r2SCAN meta-GGA run on an O vacancy with added H near the interface of amorphous SiO2 on amorphous InGaZnO4, 5.6 Å into the amorphous SiO2 from interface 1 (remark: one site in one model; the passivant doesn't stay bonded at the defect; binding against interstitial H probably comes from the glass's unlike sites, not an attraction; an unsure charge correction; its depth differs with its charge; not checked against measurements) finished: H binding energy relative to interstitial H 4.1 Å into a-SiO2, positive if bound, EF at midgap of a-InGaZnO4 = 0.78 eV